Calculated properties

r2SCAN+D3(BJ) run on TiPt₂S₅Se in Cm, No. 8, +1.5% axial strain in the [100] direction finished: strain energy per atom = 0.229 meV/atom, stress along the uniaxial loading direction (positive for tension) = 0.351 GPa